First-principles data

P-4m2 Ga2AsP(001) [zincblende (100)] on I-42d ZnSiAs2(100), fit 4 by r2SCAN+rVV10 with dielectric-dependent hybrid r2SCAN band edges (remark: not checked against measurements) => valence offset (film less substrate) -0.08 eV, conduction offset (film less substrate) 0.00 eV
Cd replacing Ga at the interface between InAs and the GaSb(001) substrate, 1.33×10¹⁴ per cm² by HSE06 => segregation energy (from the interior of GaSb) -0.04 eV
crystalline MoTiC2 gate on a-HfSiO4, interfacial oxygen 2 nm⁻² by r²SCAN (remark: a learned potential made the glass; this method failed its lab check) => effective work function 5.596 eV
CoSi2 on Ge(110) by r²SCAN => interface energy 1.35 J/m²
Ni3Co gate on a-HfSiO4 by r²SCAN (remark: a learned potential made the glass) => work function of the parted electrode 4.378 eV, unrelaxed work of separation 1.151 J/m²
Ni3P(101)/GeF2(101) by r2SCAN+rVV10 (remark: this method failed a lab check: work of separation) => work of separation 0.89 J/m²
VN(100)/BaZnF4(010) by r2SCAN+rVV10 => shortest distance across 2.21 Å, interface dipole 0.89 eV
TiN(001) on YTaO4(010) (M′-fergusonite structure) by r2SCAN+rVV10 (remark: this method failed a lab check: a work of adhesion's change between two substrates) => work of separation 0.74 J/m², work of adhesion (at most twice the metal's surface energy) 0.74 J/m², contact angle 126 degrees